## Hf2NbTi5Si8 (Pmm2), Na substituting for Hf (site 1 of 2), 1 in 4
r2SCAN+rVV10 results
density of states within about 0.4 eV of the Fermi energy: 0.526 states/eV per atom

## ZrNbC2 (R-3m), Mn substituting for Nb, 1 in 7
DFT (PBE) results
density of states within about 0.4 eV of the Fermi energy: 0.312 states/eV per atom
electron spin polarization in an energy window around EF: -2.64 %
net spin magnetisation per cell: 2.24 μB
maximum local spin moment: 2.360 μB